crystal	symmetry	system	theory	result	observed
cadmium diarsenide	I4122	-1.6% biaxial strain in the (100) plane	HSEsol	computed smallest valence-to-conduction band gap at the same k-point 1.498 eV	-
dibarium germanate	I4/mmm	-	vdW-DF-C09	computed smallest valence-to-conduction band gap at the same k-point 2.508 eV	-
ordered Zr0.5Ti0.5PtSi	P-4m2	-	HSE06	computed smallest valence-to-conduction band gap at the same k-point 1.814 eV; G_Hill 77.66 GPa; aggregate Young's modulus Y (VRH) 203.3 GPa; elastic stiffness coefficient c11 295.4 GPa; elastic stiffness coefficient c12 99.69 GPa; elastic stiffness coefficient c13 138.8 GPa	-
ordered ZnSe0.5Te0.5	R3m	-	HSE06	computed smallest valence-to-conduction band gap at the same k-point 1.581 eV	ZnSe0.5Te0.5 (alloy, F-43m): band gap = 2.12 eV
Pb3ZnSTe3	R3m	-	TPSSh	computed smallest valence-to-conduction band gap at the same k-point 1.611 eV	-
indium aluminum zinc oxide InAlZnO4	R3m	-	LDA	computed smallest valence-to-conduction band gap at the same k-point 1.857 eV	-
lead cadmium selenide PbCd4Se5	I-4	-	GW (G0W0@PBE)	computed smallest valence-to-conduction band gap at the same k-point 2.536 eV	-
WMo2S2Se2Te2	P3m1	-3% biaxial strain in the (0001) plane	PBE0	computed smallest valence-to-conduction band gap at the same k-point 1.500 eV	-